Simulation summary

Calculations on a single Mg atom adsorbed on the H-passivated Si(100)-2×1 surface with one H per dimer atom (no reaction with the surface) with DFT-PBEsol (remark: the same calculation in r2SCAN+rVV10 missed its lab check; the intact adatom is only metastable) yield a binding energy against the free atom (positive if bound) of 0.49 eV.

With HISS, we obtain for Ag on Si's site in α-quartz SiO2 (P3221) (net spin 1 μB at charge 0 and 0 μB at charge -1) (remark: a lower electronic state was found; one vibration describes it poorly; from an extrapolated curve; such barriers missed their lab check, and real ones can be far lower) a classical capture barrier from the configuration-coordinate curves (hole capture at charge -1) of 1.02 eV.

Calculations on a cobalt atom occupying a titanium lattice site in anatase TiO2 (charge 0, spin 1/2, about C2v symmetry, nucleus: O with 1 Co at 1.92 Å and 2 Ti at 1.92 Å, 1.92 Å from the atom with the most spin) with DD-PBE0 on HSE06 geometries (remark: a lower, rearranged state exists; the sign means little, as η is near 1) yield a quadrupole coupling eQVzz/h of ¹⁷O of -4.12 MHz.

With r²SCAN+rVV10, we obtain for a polar o-phase (Pca21) Hf0.5Zr0.5O2 (001) film with 6 layers of metal ions and vacuum on both sides (polar axis c, Hf and Zr in alternating planes, 1×2 cell, with 2 OH⁻ on the positive face and 2 H⁺ on the negative face, doped with 2 Nd for Hf and 1 O vacancy per 53 Å² cell, dopants in the outermost cation layer at the positive face) (remark: not checked against measurements; includes a lasting rearrangement of the host; sensitive to the arrangement of H) a change on doping in the vacuum-level step (polarization's positive face minus polarization's negative face) of -0.35 eV.

Calculations on interstitial O near the interface of Al2O3 on GaN(0001) (2.9 Å into the amorphous Al2O3 from interface 2, the N face, (000-1), of GaN against Al2O3, bonded to 2 Al + 1 O at charge 0, bonded to 4 Al at charge -2) with TASK (remark: one site in one model; its depth differs with its charge; the same calculation in HSE06 missed its lab check) yield a transition level above valence band of GaN (0/-2) of 0.09 eV.

Calculations on adsorbed NiN on Al-terminated NiAl(100) with optB88-vdW//rev-vdW-DF2 (remark: the same calculation in rev-vdW-DF2 missed its lab check) yield a formation energy (against Ni(s), NH3(g) and H2(g)) of -0.10 eV.

Calculations on the reaction (CH3)2NNH2* → CH3N(CH2)NH2* + H* on Ru(0001) precovered with 4.9 C2H5 per nm² (1.02 nm² cell) with RPBE//rev-vdW-DF2 (remark: the layer has a lower arrangement that the search missed; the search may have missed a lower arrangement of the layer; any barrier to entering the layer is left out) yield an energy of the transition state relative to the gas-phase reactant of 1.56 eV.

Calculations on the gas-phase insertion SiH(CH3)3 + GeH2 → CH3GeH2SiH(CH3)CH3 with PW6B95-D3(BJ)//ωB97X-D3(BJ) (remark: the same calculation in ωB97M-V missed its lab check on activation energies) yield an activation enthalpy at 298 K (from separated reactants, singlet path) of 60.0 kJ/mol.

With DD-PBE0, we obtain for an O2_i molecule in a-In-Ga-Zn-O at an In:Ga:Zn atomic ratio of 2:1:3 (void-adjacent site, where it sits as a triplet O2 molecule at charge 0, O–Zn bonds of 2.28 and 2.19 Å) (remark: a learned potential made the glass; not checked against measurements, and a related check on crystals missed; one site in one model) a transition level below conduction band (-1/-2) of 0.83 eV.

With RPBE//rev-vdW-DF2, we obtain for the reaction HCOOH* → COOH* + H* on Ir(211) precovered with 1.8 CH2CHCH2 per nm² (1.09 nm² cell) (remark: not checked against measurements) a reaction energy (each species adsorbed separately) of -1.00 eV.

With HSE06 ΔSCF on r²SCAN+rVV10 geometries, we obtain for a surface Zn atom (bonded to 3 O, and to O of the adsorbate; 1.4 Å below the adsorbate-free surface's top heavy atom) beside the adsorbed product of the step OH* + EtOH → OEt* + H2O on hydroxylated wurtzite ZnO(0001) (5.6 bridging OH/nm²) (at a coverage of 0.92/nm²) (remark: the slab has an unscreened polarization field; the slab's own field lowers the top's lines by roughly 0.2 eV against the substrate's; the product may have lower forms) a core-level Zn 2p3/2 binding-energy shift (relative to the substrate's own line) of 0.35 eV.

Calculations on the dissociation of adsorbed CH3CH2CH2CH2 to adsorbed CH3CH2CH2CH and H on Sc/Si-terminated ScSi(010) (unit cell with c < a < b) with optB88-vdW//rev-vdW-DF2 (remark: not checked against measurements) yield a reaction energy (each species adsorbed separately) of 0.70 eV.